[r²SCAN+rVV10] free-standing (001) slab of monoclinic (P21/c) ZrO2 with 6 cation layers, 2 × 1 lateral supercell, no passivation, Ca_Zr ×1 and V_O ×1 per 54 Å² cell, dopants in the outermost cation plane (remark: not checked against measurements): mean bond-vector displacement upon doping in cation plane 1 from the face nearest the dopants = 0.65 Å, mean bond-vector displacement upon doping in cation plane 2 from the face nearest the dopants = 0.28 Å, mean bond-vector displacement upon doping in cation plane 3 from the face nearest the dopants = 0.12 Å, mean bond-vector displacement upon doping in cation plane 4 from the face nearest the dopants = 0.06 Å, mean bond-vector displacement upon doping in cation plane 5 from the face nearest the dopants = 0.04 Å, mean bond-vector displacement upon doping in cation plane 6 from the face nearest the dopants = 0.03 Å
[r²SCAN+rVV10] 6-cation-layer unsupported (101) slab of anatase TiO2 (space group I41/amd), 2×1 cell, bare faces, 2 aluminum in place of titanium and 1 oxygen vacancy per 39 Å² cell, dopants in the middle layers (remark: not checked against measurements): mean change on doping in the bond vectors of cation layer 1, counted from the surface, mean of both faces = 0.01 Å, mean change on doping in the bond vectors of cation layer 2, counted from the surface, mean of both faces = 0.05 Å, mean change on doping in the bond vectors of cation layer 3, counted from the surface, mean of both faces = 0.30 Å
[r²SCAN+rVV10] slab model of the orthorhombic Pca21 HfO2 (100) surface (free-standing, 6 cation layers), polar axis along c, 1×2 cell, no passivation, 1 Hf replaced by Be with 1 vacant O site(s) per 51 Å² cell, dopants in the middle layers (remark: not checked against measurements; the doped film is only metastable): mean change on doping in the bond vectors of cation layer 1, counted from the surface, mean of both faces = 0.21 Å, mean change on doping in the bond vectors of cation layer 2, counted from the surface, mean of both faces = 0.28 Å, mean change on doping in the bond vectors of cation layer 3, counted from the surface, mean of both faces = 0.53 Å
[r²SCAN+rVV10] 6-cation-layer unsupported (101) slab of anatase TiO2 (space group I41/amd), 2×1 cell with bare faces: 1 Ge substituted for Ti, 39 Å² cell, dopants in the central layers (remark: not checked against measurements): mean change on doping in the bond vectors of cation layer 1, counted from the surface, mean of both faces = 0.01 Å, mean change on doping in the bond vectors of cation layer 2, counted from the surface, mean of both faces = 0.02 Å, mean change on doping in the bond vectors of cation layer 3, counted from the surface, mean of both faces = 0.04 Å